Calculated properties

[MACE-MPA-0 (machine-learned potential)] GaCrO3 (space group R3c): bulk modulus B = 205 GPa
[PET-MAD-S 1.6 (machine-learned potential)] In3GaSb2As2 (space group Pmm2): bulk modulus B = 50 GPa